First-principles data

With r²SCAN, we obtain for BaNi2Sb2 (C2/m) an atomic volume of 23.2 A^3/atom.
Calculations on hexagonal Ga2S3 (P61) with r²SCAN yield a net magnetization of 0.00 Bohr magnetons per atom.